Calculated properties

Crystal; Case; Method; Remark; Isotropic ²⁹Si hyperfine parameter A_iso [MHz]; ²⁹Si anisotropic hyperfine parameter b (with A∥ = a + 2b) [MHz]
Si-I; complex of a substitutional Au dopant and a substitutional B dopant, charge 0, spin 1, about C1 symmetry, nucleus: Si with 4 Si at 2.35 to 2.36 Å, 6.82 Å from the atom with the most spin; hybrid DFT (HSE06); "the ground state is unsure; the isotropic part lacks core polarization"; -11.1; -2.33